Q: What does r2SCAN+D3(BJ) give for trigonal HfSn4Se10 (P-3m1, #164) (biaxial ε_∥ = -1%, (0001) plane)?
A: The volume is 25.7 Å³ per atom.

Q: What does PBEsol give for monoclinic HfTi2Zn2Al2 (C2/m, #12)?
A: The volume is 16.0 Å³ per atom.

Q: What does r2SCAN give for CuAl2-type FeGe2?
A: The volume is 14.3 Å³ per atom.

Task: estimate the PBEsol result for cubic Rb3RhH6 (Fm-3m, #225) (pressure: 1.5 GPa).
Answer: volume 15.2 Å³ per atom